Compound  Case  Functional  Remark  ΔG° at 25 °C [kJ/mol]
the aqueous conversion of [Ge(C6H4O7)(OH)2(H2O)]²⁻ (octahedral, singlet, ligand bound by 1 alcohol O and 2 carboxyl O) to [Ge(C6H5O7)(OH)3]²⁻ (octahedral, singlet, ligand bound by 1 alcohol O and 2 carboxyl O, protonated at carboxyl O)  balanced by liquid water; ligand, in any protonation state: citrate  LC-ωPBE-D3(BJ)/SMD//B3LYP-D4 with no outer waters  not checked against measurements  -14.1